HSE06 run on ZnAu7 (Fm-3m) (remark: doubtful: it includes the strain energy of another functional's geometry) finished: formation energy from the elements = -0.08 eV per atom
HSE06 run on La3AsS2 (Immm) finished: formation energy from the elements = -2.20 eV per atom
PBEsol run on Hg5S2Te3 (I-4m2) finished: formation energy from the elements = -0.14 eV per atom
r2SCAN run on ZrBaAs2O8 (C2/m) finished: formation energy from the elements = -2.40 eV per atom
r2SCAN run on Ga3AlAs2P2 (Cmm2) finished: formation energy from the elements = -0.53 eV per atom
rVV10 run on NiPt2CoFe2 (P4mm) (remark: doubtful: it includes the strain energy of another functional's geometry) finished: formation energy from the elements = -0.06 eV per atom
rev-vdW-DF2 run on CaSrBaAs2 (Cmc21) (remark: doubtful: it includes the strain energy of another functional's geometry) finished: formation energy from the elements = -1.19 eV per atom
PBEsol run on YPt2Sn (Fm-3m) finished: formation energy from the elements = -0.89 eV per atom
r2SCAN run on LiYOSe (R3m) finished: formation energy from the elements = -2.43 eV per atom
r2SCAN run on ZnPd2Mg (P4/mmm) finished: formation energy from the elements = -0.66 eV per atom
WC run on CaTeF6 (Fm-3m) finished: formation energy from the elements = -2.74 eV per atom
LDA run on Si5GeSn4 (I-4m2) finished: formation energy from the elements = 0.14 eV per atom
TPSS run on Mn3Sc2HfGe3 (Amm2) (remark: doubtful: it includes the strain energy of another functional's geometry) finished: formation energy from the elements = -0.56 eV per atom
rev-vdW-DF2 run on Pb4RuP4 (P1) (remark: doubtful: it includes the strain energy of another functional's geometry) finished: formation energy from the elements = 0.13 eV per atom
PET-OMat-S (machine-learned potential) run on Cs2KH6N3 (Cm) finished: formation energy from the elements = -0.38 eV per atom
HSE06+D3(BJ) run on Bi4Ga3InS4 (P1) finished: formation energy from the elements = -0.45 eV per atom
PBEsol run on ZnPd2V (P4/mmm) finished: formation energy from the elements = -0.39 eV per atom
RPA@r2SCAN run on K4SeS3 (P3m1) finished: formation energy from the elements = -1.18 eV per atom
PBEsol run on CdZnPd4Ca4 (C2/m) finished: formation energy from the elements = -0.65 eV per atom
LDA run on AlHg2CuSe3S (Cm) (remark: doubtful: it includes the strain energy of another functional's geometry) finished: formation energy from the elements = -0.44 eV per atom
HSE06 run on Pb3TeSe8 (R-3m) (remark: doubtful: it includes the strain energy of another functional's geometry) finished: formation energy from the elements = 0.02 eV per atom
HSE06 run on Nb2C (Pnnm) (remark: doubtful: it includes the strain energy of another functional's geometry) finished: formation energy from the elements = -0.67 eV per atom; vs experimental value: Nb2C (phase not stated): formation enthalpy -194.97 kJ/mol (298 K)
PBEsol run on MoV (Imma) finished: formation energy from the elements = -0.13 eV per atom
PBEsol run on Rh2PtIn (P4/mmm) finished: formation energy from the elements = -0.22 eV per atom